When Ga$_{2}$Al$_{2}$BAs$_{5}$ [R3m, #160] (+1.5% biaxial strain in the (10-10) plane) is calculated with r²SCAN+rVV10, the volume is 21.3 A^3/atom.

We ran optB86b-vdW on Ti$_{2}$As [P4/nmm, #129] (on the lattice of Sc2As) and found that its DOS near E$_{F}$ (about ±0.2 eV) is 1.226 states/eV per atom.